DFT results

[r²SCAN] InNbO4 (P2/c), +1.6% uniaxial strain along [100], other dimensions held: average nearest-neighbor distance = 1.962 Å, distance from indium to the closest atom in its first coordination shell = 2.134 Å, maximum first-shell In–neighbour separation r_max = 2.266 Å
[HSE06] LiS (#194), +4.5% (0001) biaxial strain, out-of-plane dimension fixed: average nearest-neighbor distance = 2.400 Å, distance from lithium to the closest atom in its first coordination shell = 2.616 Å, maximum first-shell Li–neighbour separation r_max = 2.736 Å
[r²SCAN] alpha-Ga2O3, sheared by +2.25% between the [11-20] and [1-100] axes: average nearest-neighbor distance = 1.925 Å, distance from gallium to the closest atom in its first coordination shell = 1.920 Å, maximum first-shell Ga–neighbour separation r_max = 2.094 Å
[r²SCAN] ZrTaNi2Ge4 (P4mm), +2.4% shear strain between [001] and [100]: average nearest-neighbor distance = 2.518 Å, distance from germanium to the closest atom in its first coordination shell = 2.340 Å, maximum first-shell Ge–neighbour separation r_max = 2.898 Å
[r²SCAN] ScZnGaO4 (R3m), +2.4% biaxial strain in the (0001) plane, other dimensions held: average nearest-neighbor distance = 1.996 Å, distance from scandium to the closest atom in its first coordination shell = 2.175 Å, maximum first-shell Sc–neighbour separation r_max = 2.188 Å
[r²SCAN] Y2Pt3Pd3 (#47), keeping the Sc2Pt3Pd3 lattice: average nearest-neighbor distance = 2.809 Å, ⟨d⟩ from the Y site to its 12 NNs = 2.816 Å
[HSE06] Sn3PtS7Te (R3m), +3% uniaxial strain along [0001], other dimensions held: average nearest-neighbor distance = 2.502 Å, distance from tin to the closest atom in its first coordination shell = 2.578 Å, maximum first-shell Sn–neighbour separation r_max = 2.862 Å
[PBEsol] ZrWCr4 (#51), keeping the MoWCr4 lattice: average nearest-neighbor distance = 2.485 Å, ⟨d⟩ from the Zr site to its 16 NNs = 2.837 Å
[r²SCAN] MgAl2Ga (I-4m2), on the lattice of MgIn2Ga: average nearest-neighbor distance = 3.125 Å, ⟨d⟩ from the Al site to its 12 NNs = 3.159 Å
[r²SCAN] MgRuIn (#38), -3.6% (001) biaxial strain, out-of-plane dimension fixed: average nearest-neighbor distance = 2.709 Å, distance from indium to the closest atom in its first coordination shell = 2.692 Å, maximum first-shell In–neighbour separation r_max = 3.498 Å
[r²SCAN] SrCaPd8Sn4 (#97), keeping the SrCaNi8Sn4 lattice: average nearest-neighbor distance = 2.617 Å, ⟨d⟩ from the Pd site to its 11 NNs = 2.743 Å
[r²SCAN] In2AgAu3Sn3 (#156), keeping the In2CuAu3Sn3 lattice: average nearest-neighbor distance = 2.778 Å, ⟨d⟩ from the Ag site to its 10 NNs = 3.036 Å
[HSE06] CsBr (Pm-3m), on the lattice of TlBr: average nearest-neighbor distance = 3.494 Å, ⟨d⟩ from the Cs site to its 8 NNs = 3.494 Å
[PBEsol] TaCoPt2Al4 (P4/mmm), on the lattice of TaCoNi2Al4: average nearest-neighbor distance = 2.579 Å, ⟨d⟩ from the Pt site to its 12 NNs = 2.650 Å
[PBEsol] RuFe2ZnC (P4/mmm), +3.6% uniaxial strain along [001], other dimensions held: average nearest-neighbor distance = 2.073 Å, distance from carbon to the closest atom in its first coordination shell = 1.882 Å, maximum first-shell C–neighbour separation r_max = 2.055 Å
[r²SCAN+D3(BJ)] ZrTe5 (Cmcm), +1.5% shear strain between [001] and [010]: average nearest-neighbor distance = 2.885 Å, distance from zirconium to the closest atom in its first coordination shell = 2.962 Å, maximum first-shell Zr–neighbour separation r_max = 2.998 Å
[r²SCAN] AcAgSeO6 (P312), on the lattice of AcAgTeO6: average nearest-neighbor distance = 1.949 Å, ⟨d⟩ from the Se site to its 6 NNs = 1.818 Å
[r²SCAN] TaVSi2As2 (P4mm), +3.6% biaxial strain in the (110) plane, other dimensions held: average nearest-neighbor distance = 2.576 Å, distance from vanadium to the closest atom in its first coordination shell = 2.601 Å, maximum first-shell V–neighbour separation r_max = 2.858 Å
[r²SCAN+D3(BJ)] HfSn4S8Se2 (#12), +3% (001) biaxial strain, out-of-plane dimension fixed: average nearest-neighbor distance = 2.603 Å, distance from selenium to the closest atom in its first coordination shell = 2.692 Å, maximum first-shell Se–neighbour separation r_max = 2.725 Å
[r²SCAN] rutile-type WO2, +1% (100) biaxial strain, out-of-plane dimension fixed: average nearest-neighbor distance = 1.982 Å, distance from tungsten to the closest atom in its first coordination shell = 1.982 Å, maximum first-shell W–neighbour separation r_max = 2.064 Å
[r²SCAN] kesterite Cu2ZnSnSe4 (I-4), +4.5% shear strain between [100] and [001]: average nearest-neighbor distance = 2.437 Å, distance from zinc to the closest atom in its first coordination shell = 2.451 Å, maximum first-shell Zn–neighbour separation r_max = 2.477 Å
[PBEsol] AgCo4 (#87), keeping the RhCo4 lattice: average nearest-neighbor distance = 2.401 Å, ⟨d⟩ from the Ag site to its 12 NNs = 2.536 Å
[r²SCAN] Hg2CdSn2S5 (#160), keeping the Pb2CdSn2S5 lattice: average nearest-neighbor distance = 2.667 Å, ⟨d⟩ from the Hg site to its 6 NNs = 2.905 Å
[PBEsol] Re13Fe3 (Amm2), on the lattice of Mn13Fe3: average nearest-neighbor distance = 2.391 Å, ⟨d⟩ from the Re site to its 12 NNs = 2.467 Å
[PBEsol] Dy2S2Te (#139), keeping the Ce2S2Te lattice: average nearest-neighbor distance = 2.851 Å, ⟨d⟩ from the Dy site to its 4 NNs = 2.645 Å
[r²SCAN] MgIn2SiO6 (#148), keeping the MgY2SiO6 lattice: average nearest-neighbor distance = 1.892 Å, ⟨d⟩ from the In site to its 3 NNs = 2.105 Å
[PBEsol] Rb2NaZnF6 (#139), keeping the K2NaZnF6 lattice: average nearest-neighbor distance = 2.160 Å, ⟨d⟩ from the Rb site to its 12 NNs = 2.935 Å
[PBEsol] Na2BeSnP2 (#156), keeping the Na2BeGeP2 lattice: average nearest-neighbor distance = 2.510 Å, ⟨d⟩ from the Sn site to its 3 NNs = 2.515 Å
[r²SCAN] SiSn (#186), +3% (0001) biaxial strain, out-of-plane dimension fixed: average nearest-neighbor distance = 2.642 Å, distance from silicon to the closest atom in its first coordination shell = 2.642 Å, maximum first-shell Si–neighbour separation r_max = 2.661 Å
[r²SCAN] TeO2 (#46), sheared by +3% between the [001] and [100] axes: average nearest-neighbor distance = 1.883 Å, distance from oxygen to the closest atom in its first coordination shell = 1.857 Å, maximum first-shell O–neighbour separation r_max = 2.134 Å
[PBEsol] CoNiCu3 (#8), sheared by +3.6% between the [001] and [010] axes: average nearest-neighbor distance = 2.425 Å, distance from copper to the closest atom in its first coordination shell = 2.451 Å, maximum first-shell Cu–neighbour separation r_max = 2.571 Å
[PBEsol] Fe5Cu2Ni (#166), keeping the Ru5Cu2Ni lattice: average nearest-neighbor distance = 2.528 Å, average Fe-site bond length (first coordination sphere) = 2.665 Å